Simulation summary

Compound	Symmetry	System	Theory	Remark	Result
Fe3Co2Ni3	P3m1	-	LDA	doubtful: it includes the strain energy of another functional's geometry	heat of formation 0.04 eV/atom
CaC4O4	I41/amd	-	PBEsol+D3(BJ)	-	computed Eg (direct) 4.017 eV
CoPtNi2	I-4m2	(100) surface, 7.2 Å film	GGA-PBEsol	-	surface energy 2.61 J m-2
CePdCd	P-62m	-	r²SCAN	-	electronic DOS in a window of about ±0.2 eV centered on the Fermi energy 2.528 states/eV per atom; spin polarization ratio near the Fermi energy 69.71 %; maximum spin magnetic moment on a single atom 0.766 μ_B
MnSn2O2Cl2	C2/m	sheet, 2 layers	LDA	not the ground state	ionisation energy 4.93 eV
GeSi11C2	R3m	-	r²SCAN+D3(BJ)-ATM	-	electronic DOS in a window of about ±0.4 eV centered on the Fermi energy 0.072 states/eV per atom
InGa2AlP4(11-20) slab	P3m1	7.8-Å-thick slab	HISS	doubtful: it includes the strain energy of another functional's geometry	surface energy 0.77 J m-2
InGa3P2Sb2	P-4m2	neutral In-on-Ga antisite defect (In(Ga)) (next to 4 Sb), 32-atom supercell, referenced to the pure elements	r²SCAN+SOC	-	defect formation enthalpy ΔHf 0.32 eV